r2SCAN meta-GGA gives an O atom (bonded to 3 In; 3.80 Å from the defect) at an O vacancy (charge +2; the missing O was bonded to 4 In; nearest metals In at 2.2 Å, In at 2.6 Å, In at 2.7 Å, In at 2.8 Å and In at 3.6 Å) in amorphous In2O3 (remark: not checked against measurements; a learned potential made the glass; includes a lasting rearrangement of the glass; without the cell's charged background, about 0.2 eV higher per unit of positive charge; with the core hole its sign may differ) an initial-state contribution to the O 1s binding energy shift from the average over O atoms in the defect-free film of -0.06 eV and an initial-state contribution to the O 1s binding energy shift, referenced to the same atom with no defect present of 0.37 eV. r2SCAN meta-GGA gives an O atom (bonded to 3 Ga; 2.43 Å from the defect) at an O vacancy holding one H (charge -1; as H on metal; the missing O was bonded to 3 Ga; nearest metals Ga at 1.6 Å, Ga at 1.7 Å, Ga at 2.1 Å, Ga at 3.4 Å and Ga at 3.5 Å) in a-InGaZnO (In:Ga:Zn = 1:4:1) (remark: not checked against measurements; a learned potential made the glass; metals trap two of the electrons, and in HSE06 such forms are almost never as stable as charge +1; without the cell's charged background, about 0.2 eV higher per unit of positive charge; with the core hole its sign may differ) an initial-state contribution to the O 1s binding energy shift from the average over O atoms in the defect-free film of 0.41 eV and an initial-state contribution to the O 1s binding energy shift, referenced to the same atom with no defect present of 0.03 eV.